DFT results

At the PBEsol ΔSCF on r2SCAN+rVV10 geometries level, a surface N atom (bonded to 2 Ta, and to C of the adsorbate; 0.8 Å above the adsorbate-free surface's top heavy atom) beside reacted CF2 (split into C (on N and Ta) and 2 × F (on Ta)) on adsorbate-free cubic-phase TaN(100) with structural distortion (surface coverage 0.65 nm⁻²) (remark: its lab check passed, but had no case like this; the thin slab distorts; the surface is metastable, as it has a lower form; the slab is probably too thin, so it may be 0.4 eV off; other products may be lower) shows an E_B(N 1s) (E_F = 0, calibrated to one experimental line) of 397.48 eV and a N 1s CLS relative to the substrate component of -1.16 eV.
According to scalar-relativistic r2SCAN, an isolated system of one neutral rhenium atom and one neutral osmium atom (positive sign corresponds to δ+ on Os, lowest electronic state obtained) has a μ(R = 1.6 Å) of -0.41 D, a μ(R = 1.8 Å) of -0.64 D and a μ(R = 2 Å) of -0.92 D.
At the DFT-r2SCAN level, the •Si≡C3 defect near the SiO₂/4H-SiC(11̄00) interface (0.2 Å into the 4H-SiC from interface 1, total charge 0, reaction: Si• + HF → Si-F + H) (remark: one path at one site in one model; the released atom ends up bonded, not free; the products have a lower arrangement; not checked against measurements) shows an E_FS − E(DB⁰) − E(HF, gas) of -0.41 eV.
At the DD-RSH-CAM level, a chlorine dopant on an arsenic site (Cl_As) in Al₈SbAs₇ in F4̄3m, no. 216 (ordered alloy, 24g site, CN = 4 (Al), mean bond 2.47 Å) shows a highest stable defect charge state of 2 e and a lowest stable charge state of 0.00 e.
According to DD-r2SCAN, a copper dopant on a titanium site (Cu_Ti) in antiferrodistortive SrTiO₃ (spin magnetic moments of 2 and 1 μB in charge states -1 and -2, respectively) (remark: depends on the cell's size; may include a distortion of the host itself; from an extrapolated curve; such barriers missed their lab check, and real ones can be far lower) has a classical activation energy for electron capture at charge -1, from the CC diagram of 0.30 eV.
At the r2SCAN+rVV10 level, cation-codoped polar orthorhombic HfO₂ containing Ba (6.25% of cation sites) and Ta (12.5% of cation sites) (fully relaxed, one Hf₂₆Ta₄Ba₂O₆₄ SQS, lowest unconstrained polarization switching pathway found for 32 f.u.) shows a volume per cation at the transition state of 34.19 Å³ and a theoretical band-gap energy (at the transition state) of 3.90 eV.
At the LAK on r2SCAN geometries level, an O atom (bonded to 3 In; 3.03 Å from the defect) at an O vacancy with one H 3.6 Å away (charge -1; as H on metal; the missing O was bonded to 3 In and 1 Zn; the metals nearest to the vacant site are In at 1.7 Å, In at 2.0 Å, In at 2.3 Å, In at 3.5 Å and In at 3.9 Å) in amorphous phase of In-Ga-Zn-O with 10:1:1 cation stoichiometry (remark: such values missed their lab check; a learned potential made the glass; it may ionize in a larger cell; metals trap two of the electrons, and in HSE06 such forms are almost never as stable as charge +1) shows a C_Q (e²qQ/h) of ¹⁷O of 2.59 MHz.
At the r2SCAN with HSE06 band edges level, interstitial Ar in rhombohedral LaAlO3 in R-3c (remark: the carriers may be the host's own; a lower state may be missing) shows a highest stable defect charge state of 2 e and a lowest stable charge state of 0.00 e.
At the r2SCAN+rVV10 level, polar orthorhombic (Pca21) ZrO2 with Zn on 3.12% of the cation sites and Mo on 3.12% of the cation sites (stress-free, one quasi-random Zr30ZnMoO64 cell, uniform polarization reversal with the polar and spacer layers swapping roles) (remark: this method missed its lab check; another path to the same state is lower; real films switch at far lower fields) shows a forward intrinsic coercive field (maximum-slope estimate from the switching path) of 12.2 MV/cm and a theoretical intrinsic coercivity from the steepest slope of the polarization-reversal path, backward of 12.2 MV/cm.
At the r2SCAN on HSE06 geometries level, a rhodium dopant on a silicon site (Rh_Si) in beta-Si₃N₄ in P6₃/m, no. 176 (charge 0, spin 1/2, about Cs symmetry, nucleus: Si with 4 N at 1.71 to 1.75 Å, 2.96 Å from the atom with the most spin, mean of 2 alike) shows a Voronoi spin population of the atom of 0.003 electrons.
According to r2SCAN+rVV10, Ru(EtCp)2 adsorbed on fluorinated rutile TiO2(110), with 5.2 terminal F and 5.2 bridging F per nm² (molecular adsorbate, areal density 0.87 nm⁻²) (remark: the gap nearly closes, so it's sensitive to the cell and method; the surface is metastable, as it has a lower form) has a shortest nonbonded H···Ti distance between adsorbate H and surface Ti of 3.18 Å, a maximum adsorption-induced Ru–C bond length change of 0.057 Å and a largest change in C–C bond distance upon adsorption of 0.013 Å.
At the rev-vdW-DF2 level, the band of the C-C stretch of CH bonded to two C (mixed with the antisymmetric deformation of CH3 bonded to C; bend of CH bonded to two C; the lower in wavenumber of 2 such; one mode per cell) at the reacting site after the step O-H* + Hf(MeCp)2Me(OMe) → O-Hf(MeCp)2(OMe)* + CH4 on hydroxylated α-Al2O3(0001), with 15.3 bridging OH per nm² (1.4 nm² cell) (remark: the product may have lower forms) shows a ⟨d⟩ of the stretching bonds of 1.399 Å.
At the r2SCAN+rVV10 + transition-state theory with a kT/h prefactor level, an O vacancy near the interface of SiO2 on Si0.5Ge0.5(001) strained to Si (0.9 Å into the Si0.5Ge0.5 from interface 1, total charge 0, reaction: Si-Si + HF → Si-F + H-Si) (remark: one path at one site in one model; not checked against measurements) shows a zero-point-corrected log10 of the reverse reaction rate in s⁻¹ at 125 °C of -17.4 and a zero-point-corrected log10 of the reverse reaction rate in s⁻¹ at 400 °C of -4.8.
At the harmonic transition-state theory on r2SCAN+rVV10//rev-vdW-DF2 level, the reaction Co(tmeda)Cl2* → Co(CH3N(CH3)CH2CHN(CH3)CH3)Cl2* + H* on Si-terminated CoSi2(111) precovered with 8.1 Cl per nm² (1.49 nm² cell, tmeda: tetramethylethylenediamine) (remark: the same calculation in rev-vdW-DF2 missed its lab check on clean surfaces' barriers; the barrier may be far too high, as the path may not begin at the reactant's lowest pose; the surface itself rearranges; may be too fast, as any rise to the separated fragments isn't counted) shows a common logarithm of the reaction probability per surface collision from the gas phase at 300 °C, layer blocking not included of -18.5.
At the harmonic transition-state theory on r2SCAN+rVV10//rev-vdW-DF2 level, the loss of one H atom from adsorbed CH₃CH(CH₃)O to the Pt(111) surface, leaving CH₃C(CH₃)O* and H* (remark: the same calculation in rev-vdW-DF2 missed its lab check on barriers) shows a lg(k_fwd/s⁻¹) at 200 °C of 11.2, a lg(k_fwd/s⁻¹) at 300 °C of 11.5, a lg(k_fwd/s⁻¹) at 400 °C of 11.8 and a log10(k_rev/s⁻¹) at 300 °C, per site at unit coverages of 5.1.
At the r2SCAN ΔSCF on r2SCAN+rVV10 geometries level, a C atom (in C3H9OSi; bonded to 3 H and Si; C-Si 1.86 Å; one of 2 alike) of reacted SiMe3(OH) (split into C3H9OSi (on Hf) and H (on O)) on bare monoclinic HfO2(-111) (coverage 0.76 per nm²) (remark: its lab check passed, but had no case like this; other products may be lower) shows a C 1s binding energy (referenced to the vacuum level of the adsorbate-free surface, calibrated to one measured line) of 288.92 eV.